Computed values

| compound | symmetry | theory | remark | enthalpy of mixing ΔH_mix from the I4/mmm end members K4OBr2 and Na4OBr2 [meV atom⁻¹] |
|---|---|---|---|---|
| K2Na2OBr2 | I4/mmm, no. 139 | DFT-PBEsol | doubtful: the cell and its end members may not have kept one structure | 67.31 |